When UPtAs (P6_3mc) is calculated with r2SCAN, the volumetric mass density is 13.34 g/cc, the energy relative to competing phases is 11 meV per atom, the cohesive energy (E_coh) is 5.67 eV atom⁻¹ and the DOS(EF) is 0.49 per eV per atom.
When Ti4Fe3Co5 (P-6m2) is calculated with r2SCAN, the volumetric mass density is 7.09 g/cc, the energy relative to competing phases is 104 meV per atom, the cohesive energy (E_coh) is 4.92 eV atom⁻¹ and the DOS(EF) is 1.00 per eV per atom.
We ran PBE on YSbO2S (P2_1/m) and found that its volumetric mass density is 4.49 g/cc, its energy relative to competing phases is 11 meV per atom and its cohesive energy (E_coh) is 5.33 eV atom⁻¹.
We ran r2SCAN+U+rVV10 on Rb2CuMnCl6 (R-3m) and found that its volumetric mass density is 3.51 g/cc, its energy relative to competing phases is 10 meV per atom and its DOS(EF) is 0.16 per eV per atom.
We ran r2SCAN on MgCo3B2 (P6_222) (spin-paired calculation) and found that its volumetric mass density is 6.39 g/cc, its cohesive energy (E_coh) is 4.87 eV atom⁻¹ and its DOS(EF) is 0.868 per eV per atom.
When NaLi2VO4 (Pc) is calculated with r2SCAN, the volumetric mass density is 2.68 g/cc and the cohesive energy (E_coh) is 5.00 eV atom⁻¹.
When ScPdGa4 (Cmcm) is calculated with r2SCAN, the volumetric mass density is 6.99 g/cc, the energy relative to competing phases is 38 meV per atom, the cohesive energy (E_coh) is 3.77 eV atom⁻¹ and the DOS(EF) is 0.25 per eV per atom.
When CrMnCo4Si2 (P4/mmm) is calculated with PBE, the volumetric mass density is 7.41 g/cc, the energy relative to competing phases is 14 meV per atom, the cohesive energy (E_coh) is 5.02 eV atom⁻¹ and the DOS(EF) is 0.39 per eV per atom.
We ran r2SCAN on Na3HgF5 (Cmmm) and found that its volumetric mass density is 4.83 g/cc, its energy relative to competing phases is 56 meV per atom and its cohesive energy (E_coh) is 3.35 eV atom⁻¹.
When Li3CaVN3 (R-3) is calculated with r2SCAN+rVV10, the volumetric mass density is 2.86 g/cc, the energy relative to competing phases is 18 meV per atom and the cohesive energy (E_coh) is 4.37 eV atom⁻¹.
When LiCrMoCl7 (Pc) is calculated with r2SCAN, the volumetric mass density is 2.45 g/cc, the energy relative to competing phases is 12 meV per atom and the cohesive energy (E_coh) is 3.48 eV atom⁻¹.
We ran r2SCAN on LiNiFeV2O8 (P-1) and found that its volumetric mass density is 4.26 g/cc, its energy relative to competing phases is 27 meV per atom and its cohesive energy (E_coh) is 5.46 eV atom⁻¹.
When Ni6GeBi3S4 (Cm) is calculated with r2SCAN+rVV10, the volumetric mass density is 8.19 g/cc, the cohesive energy (E_coh) is 4.16 eV atom⁻¹ and the DOS(EF) is 0.331 per eV per atom.
When RbReF5 (C2/m) is calculated with r2SCAN, the volumetric mass density is 5.47 g/cc, the energy relative to competing phases is 52 meV per atom and the cohesive energy (E_coh) is 4.37 eV atom⁻¹.
We ran r2SCAN on MgAl2H8 (magnesium aluminium hydride) (P-3m1) and found that its volumetric mass density is 1.04 g/cc, its energy relative to competing phases is 44 meV per atom and its cohesive energy (E_coh) is 2.59 eV atom⁻¹. Experimentally, MgAl2H8 (P-3m1) has a density of 1.1 g/cm³.
We ran r2SCAN on cubic perovskite AgNiF3 (Pm-3m) and found that its volumetric mass density is 6.08 g/cc, its energy relative to competing phases is 17 meV per atom and its cohesive energy (E_coh) is 3.84 eV atom⁻¹.
We ran r2SCAN+D4 on C6H3O2NCl2 (P2_1/m) and found that its volumetric mass density is 1.81 g/cc and its energy relative to competing phases is 452 meV per atom.
We ran r2SCAN on Be2B2O5 (Cmc21) and found that its volumetric mass density is 3.09 g/cc and its cohesive energy (E_coh) is 6.49 eV atom⁻¹.
When LiCoWCl6 (P2) is calculated with r2SCAN+U, the volumetric mass density is 3.66 g/cc and the energy relative to competing phases is 65 meV per atom.
We ran r2SCAN on RbMn2Sb2 (I4/mmm) and found that its volumetric mass density is 5.10 g/cc, its energy relative to competing phases is 2 meV per atom, its cohesive energy (E_coh) is 2.87 eV atom⁻¹ and its DOS(EF) is 0.29 per eV per atom.
We ran r2SCAN on Ga2Al4O9 (C2/m) and found that its volumetric mass density is 4.48 g/cc, its energy relative to competing phases is 9 meV per atom and its cohesive energy (E_coh) is 5.93 eV atom⁻¹.
We ran PBE on Ba2S3 (Immm) and found that its volumetric mass density is 3.95 g/cc, its energy relative to competing phases is 153 meV per atom and its cohesive energy (E_coh) is 4.16 eV atom⁻¹. Experiment gives Ba2S3 (I41md) a density of 4.13 g/cm³ (single crystal, X-ray density, X-ray diffraction).
We ran r2SCAN on TlNpO3 (P4/mbm) and found that its volumetric mass density is 9.94 g/cc, its energy relative to competing phases is 43 meV per atom and its cohesive energy (E_coh) is 5.55 eV atom⁻¹.
When CsPd2AuS4 (Cmmm) is calculated with r2SCAN+rVV10, the volumetric mass density is 5.14 g/cc, the energy relative to competing phases is 49 meV per atom and the cohesive energy (E_coh) is 3.77 eV atom⁻¹.
We ran PBE on Zr3Nb2Rh3 (P6_3/mcm) and found that its volumetric mass density is 8.62 g/cc, its energy relative to competing phases is 81 meV per atom, its cohesive energy (E_coh) is 6.75 eV atom⁻¹ and its DOS(EF) is 1.25 per eV per atom.
We ran r2SCAN on Sr2AsF (P3m1) and found that its volumetric mass density is 3.75 g/cc and its cohesive energy (E_coh) is 4.09 eV atom⁻¹.
We ran r2SCAN on ScRu2In (Fm-3m) and found that its volumetric mass density is 9.16 g/cc, its energy relative to competing phases is 76 meV per atom, its cohesive energy (E_coh) is 5.06 eV atom⁻¹ and its DOS(EF) is 1.20 per eV per atom.
We ran r2SCAN on NaSbF6 (sodium antimony hexafluoride) (Fm-3m) and found that its volumetric mass density is 2.99 g/cc, its energy relative to competing phases is 7 meV per atom and its cohesive energy (E_coh) is 3.84 eV atom⁻¹.
When YFe2O4 (P2_1/m) is calculated with r2SCAN+U, the volumetric mass density is 4.98 g/cc and the energy relative to competing phases is 36 meV per atom.
We ran r2SCAN on NaCoO2 (sodium cobalt oxide) (Fd-3m) and found that its volumetric mass density is 5.20 g/cc, its energy relative to competing phases is 40 meV per atom and its cohesive energy (E_coh) is 4.42 eV atom⁻¹.
When grattarolaite (Fe3O3(PO4)) is calculated with r2SCAN+U+rVV10, the volumetric mass density is 4.07 g/cc and the energy relative to competing phases is 17 meV per atom. Measurements on it find a density of 4.06 g/cm³ (single crystal, 298 K, X-ray diffraction).
When CoCu4 (R-3m) is calculated with r2SCAN, the volumetric mass density is 9.16 g/cc, the energy relative to competing phases is 62 meV per atom, the cohesive energy (E_coh) is 4.00 eV atom⁻¹ and the DOS(EF) is 0.43 per eV per atom.